Task: estimate the rev-vdW-DF2 result for InAlO₃ (R3c, no. 161) ((0001) in-plane biaxial strain of -1.5%).
Answer: hole effective mass (harmonic mean over directions) 2.151 mₑ

Task: estimate the r2SCAN+D3(BJ)-ATM result for Sc₃Ga₂Al₂N₇ (R3m, no. 160).
Answer: hole effective mass (harmonic mean over directions) 0.611 mₑ

Q: What does PBEsol+D3 give for Al₂Se₃S₂ (Cm, no. 8) (lattice parameters set to Ga₂Se₃S₂ values) (remark: doubtful)?
A: The hole effective mass (harmonic mean over directions) is 2.490 mₑ.

Q: What does r2SCAN meta-GGA give for C₆H₁₈Cr₂N₁₂ (R3̄, no. 148) (remark: doubtful)?
A: The hole effective mass (harmonic mean over directions) is 6.653 mₑ.

Q: What does SCAN+rVV10 give for Cs2PdHg2Cl8 (C2/m) (on the lattice of Rb2PdHg2Cl8) (remark: doubtful)?
A: The hole effective mass (harmonic mean over directions) is 6.678 mₑ.

Q: What does DFT-LDA give for CS₂ (P4₂/mnm, no. 136) (remark: doubtful)?
A: The hole effective mass (harmonic mean over directions) is 0.935 mₑ.

Q: What does GAM give for SnSi₅ (R32, no. 155)?
A: The hole effective mass (harmonic mean over directions) is 0.247 mₑ, the Hill-averaged shear modulus GH is 57.94 GPa, the VRH Young's modulus is 140.2 GPa, the elastic modulus C11 is 167.6 GPa and the elastic modulus C12 is 44.82 GPa.

Q: What does GLLB-SC give for SiH₈ (I4̄m2, no. 119) (under an applied pressure of 0.5 GPa) (remark: doubtful)?
A: The hole effective mass (harmonic mean over directions) is 3.195 mₑ.

Q: What does HLE16 give for InScN₂ (P3̄m1, no. 164)?
A: The hole effective mass (harmonic mean over directions) is 0.339 mₑ.

Task: estimate the r2SCAN meta-GGA result for arsenopyrite-type IrN₂ ((100) in-plane biaxial strain of -2.25%, no out-of-plane cell relaxation).
Answer: hole effective mass (harmonic mean over directions) 0.413 mₑ and average of the two in-plane principal stresses (tension taken as positive) -25.25 GPa

Q: What does rVV10 give for C₅H₈F₄N₂O (C2/c, no. 15) ((001) in-plane biaxial strain of -0.75%) (remark: doubtful)?
A: The hole effective mass (harmonic mean over directions) is 8.606 mₑ.

Task: estimate the r2SCAN+rVV10 result for Sr₂SBr₂ (R3̄m, no. 166).
Answer: hole effective mass (harmonic mean over directions) 0.950 mₑ, Hill-averaged shear modulus GH 11.50 GPa, VRH Young's modulus 29.23 GPa, elastic modulus C11 52.43 GPa and elastic modulus C12 14.40 GPa

Task: estimate the HSE06 hybrid DFT result for Na₃Eu₃Sb₂Bi (P6̄2m, no. 189).
Answer: hole effective mass (harmonic mean over directions) 0.196 mₑ and maximum site-projected spin moment 6.740 Bohr magnetons

Q: What does EV93 give for a sheet of NpI₃?
A: The hole effective mass (harmonic mean over directions) is 0.590 mₑ and the maximum site-projected spin moment is 3.978 Bohr magnetons.

Q: What does DFT (PBEsol) give for Ruddlesden-Popper Sr₂TiO₄ (I4/mmm, no. 139) (applied [110]–[001] shear of +4.5%) (remark: doubtful)?
A: The hole effective mass (harmonic mean over directions) is 1.483 mₑ.

Q: What does DFT (PBEsol) give for a sheet of SnMgSSe (ε_biax = +0.75% in plane)?
A: The hole effective mass (harmonic mean over directions) is 1.378 mₑ, the energy difference ΔE with respect to the unstrained lattice is 0.919 meV per atom and the average in-plane stress (tensile positive) is 0.696 N/m.

Q: What does GFN1-xTB (tight binding) give for B6As5Sb (Pm)?
A: The hole effective mass (harmonic mean over directions) is 0.202 mₑ, the Hill-averaged shear modulus GH is 119.4 GPa, the VRH Young's modulus is 283.6 GPa, the Poisson's ratio νH in the Hill approximation is 0.188 and the estimated Vickers hardness (empirical correlation) is 18.03 GPa.

Q: What does DFT (PBEsol) give for Tl₄SiGeS₁₀ (P1, no. 1) (remark: doubtful)?
A: The hole effective mass (harmonic mean over directions) is 0.553 mₑ.

Task: estimate the MVS result for Mn₂GeI₆ (C2/m, no. 12).
Answer: hole effective mass (harmonic mean over directions) 0.775 mₑ and maximum site-projected spin moment 4.500 Bohr magnetons

Q: What does MS1 give for Ga₃Al₂P₄As (R3m, no. 160) ((0001) in-plane biaxial strain of +1.5%, no out-of-plane cell relaxation)?
A: The hole effective mass (harmonic mean over directions) is 0.252 mₑ, the energy difference ΔE with respect to the unstrained lattice is 5.714 meV per atom and the average of the two in-plane principal stresses (tension taken as positive) is 2.823 GPa.

Task: estimate the TM result for SrSnTi₂O₆ (R3, no. 146) (under an applied pressure of 4 GPa).
Answer: hole effective mass (harmonic mean over directions) 1.111 mₑ

Task: estimate the GLLB-SC result for Ba2SiTeSe3 (P21/m) (remark: doubtful).
Answer: hole effective mass (harmonic mean over directions) 0.809 mₑ

Task: estimate the HSE06 hybrid DFT result for K2Pt4SeS5 (Cm) (remark: doubtful: two programs disagree under PBEsol).
Answer: hole effective mass (harmonic mean over directions) 1.321 mₑ

Task: estimate the optB88-vdW result for YInPb₂O₇ (Imma, no. 74).
Answer: hole effective mass (harmonic mean over directions) 0.992 mₑ

Q: What does r2SCAN meta-GGA give for ScTaO4 (P21) (+3% shear strain between [100] and [010]) (remark: doubtful)?
A: The hole effective mass (harmonic mean over directions) is 3.385 mₑ.

Q: What does DFT (PBEsol) give for a sheet of Sb₂SeS₂?
A: The hole effective mass (harmonic mean over directions) is 0.647 mₑ.

Q: What does r2SCAN meta-GGA give for GdOH (R-3m)?
A: The hole effective mass (harmonic mean over directions) is 0.840 mₑ and the maximum site-projected spin moment is 6.752 Bohr magnetons.

Task: estimate the r2SCAN+D3(BJ) result for beta-O ((0001) in-plane biaxial strain of +2%, no out-of-plane cell relaxation) (remark: doubtful: two programs disagree under rVV10).
Answer: hole effective mass (harmonic mean over directions) 4.977 mₑ

Q: What does r2SCAN meta-GGA give for SnGe₄SiN₈ (I4̄, no. 82) (remark: doubtful)?
A: The hole effective mass (harmonic mean over directions) is 1.489 mₑ.

Task: estimate the r2SCAN meta-GGA result for Ca₄H₆BrCl (C2/m, no. 12).
Answer: hole effective mass (harmonic mean over directions) 0.270 mₑ

Task: estimate the r2SCAN meta-GGA result for brannerite-type ZnV₂O₆.
Answer: hole effective mass (harmonic mean over directions) 1.258 mₑ

Q: What does r2SCAN meta-GGA give for Ag₃PS₄ (Pmn2₁, no. 31) (applied [001]–[010] shear of +6.75%)?
A: The hole effective mass (harmonic mean over directions) is 0.965 mₑ, the energy difference ΔE with respect to the unstrained lattice is 3.584 meV per atom and the shear stress is 0.784 GPa.